DFT (r2SCAN) predicts that a Zn atom (bonded to 3 O; to 4 O without the defect; 3.60 Å from the defect) at an O vacancy (charge +2; the missing O was bonded to 5 Zn; nearest metals Zn at 2.3 Å, Zn at 2.3 Å, Zn at 2.4 Å, Zn at 2.6 Å and Zn at 2.7 Å) in non-crystalline Ga-Zn oxide of metal composition Ga:Zn = 1:5 (remark: not checked against measurements; a learned potential made the glass; includes a lasting rearrangement of the glass; without the cell's charged background, about 0.2 eV higher per unit of positive charge; with the core hole its sign may differ) has a ΔEB(Zn 1s, initial state) with respect to the pristine-film Zn average of 0.54 eV and a change in the atom's initial-state Zn 1s binding energy on introducing the defect of 0.68 eV.

r2SCAN+rVV10 gives SiH2(NEt2)2 adsorbed on bare In0.5Ga0.5As(110) (adsorbed without dissociation, 0.51/nm²) (remark: the alloy is an ordered stand-in) a shortest bond from adsorbate N to surface In of 2.44 Å, a largest change in Si-N bond length on adsorption of 0.080 Å, a largest change in C-N bond length on adsorption of 0.031 Å and a largest change in Si-H bond length on adsorption of -0.014 Å.

LC-ωPBE-D3(BJ)/SMD//B3LYP-D4 predicts that bond-breaking attack by aqueous H2O2, whose O–O bond stays intact, on the Sn–O bond of the Sn-silicate model cluster SnF3–OSi(OH)3 (3 additional explicit water molecules, 1 M etchant, pathway in which the metal first binds the incoming group) (remark: this method missed its lab check; includes the metal's uptake of water; the metal may hold too few waters; forms with a further bridge, which can be much lower, were left out) has a ΔGRC relative to isolated reactants (T = 25 °C) of -105.1 kJ mol⁻¹, a ΔG‡(TS1) vs. separated reactants (Sn–O formation, 25 °C) of -56.4 kJ mol⁻¹, a Gibbs free energy at 25 °C of intermediate Int1 (after the metal binds a new ligand other than water, before bond cleavage) referenced to the infinitely separated reactants of -99.5 kJ mol⁻¹, a Gibbs energy ΔG at 25 °C of transition state 2 (2 hydrogen transfers) referenced to infinitely separated reactants of -82.9 kJ mol⁻¹, a free energy of intermediate 2, with the bond unbroken and a new non-aqua ligand on the metal centre, relative to the isolated reactants at 25 °C of -87.9 kJ mol⁻¹ and a Gibbs energy ΔG of the Sn–O bond-breaking transition state TS3 at 25 °C referenced to infinitely separated reactants of -34.2 kJ mol⁻¹.

rev-vdW-DF2 gives a vertical stack of monolayer PtSe2 (top) and polar monolayer CuGaP2Se6 (bottom) ((√3×√3)R30° on (1×1) supercells, strain on the polar layer, polarization reversed from away from PtSe2 to toward PtSe2) (remark: not checked against measurements; sensitive to the choice of valence shells) an energy change ΔE of -1.27 meV/Å².

r2SCAN+rVV10 predicts that a self-supporting (110) sphalerite-type GaN film (F-43m) containing 10 cation layers (Miller indices referred to a 4.5 × 4.5 × 4.5 Å cell, 2×2 surface cell, 3 H2O adsorbed per 57 Å² cell on each surface) (remark: not checked against measurements) has an avg. M–NH bond length (surface NH, bound to 2 cations) of 1.95 Å, a ⟨q_Bader⟩ of μ_2-NH at the surface of -1.02 e, an avg. M–NH bond length (surface NH, bound to 3 cations) of 1.98 Å, a ⟨q_Bader⟩ of μ_3-NH at the surface of -1.04 e, a mean metal–ligand bond length of surface NH2 species attached to 1 metal centre of 1.89 Å and an average Bader charge of surface NH2 bonded to 1 cation of -0.53 e.

DFT (r2SCAN) predicts that the N–N complex (N_O–N_O) in cubic scandia (Ia-3) (charge +3, C1 symmetry, atom: the other of the defect's two N, with 1 N and 3 Sc as neighbours) has a highest single-atom vibrational wavenumber with all other atoms frozen of 1353 1/cm, a ν̃_E (intermediate-stiffness axis, all other atoms fixed) of 417 1/cm and an Einstein-oscillator wavenumber ν̃_E for one atom vibrating along its axis of smallest force constant in an otherwise rigid lattice of 211 1/cm.

PBEsol ΔSCF on HSE06 geometries predicts that an O atom (bonded to 1 Mg at 2.10 Å and 3 In at 2.10 to 2.23 Å; bonded to the added Mg; 2.4 Å into the bixbyite In2O3 from the interface) at Mg on In's site with added H (charge 0; 3.8 Å into the bixbyite In2O3 from the interface) in a stack of amorphous Al2O3 on bixbyite In2O3(001) (remark: atoms' shifts narrowly missed their lab check; one small model of the interface) has a ΔEB(O 1s) relative to the same atom in the defect-free system of -0.27 eV, an O 1s core-level shift in the initial-state approximation, with respect to the same atom in the absence of the defect of -0.41 eV and an O 1s ΔBE, final-state part (with defect minus without, same atom) of 0.14 eV.

ωB97M-V//ωB97X-D3(BJ) gives the gas-phase dissociation Mo(CO)4(py) → Mo(CO)4 + pyridine (py: pyridine) (remark: not checked against measurements) a bond cleavage energy at 0 K of 1.38 eV.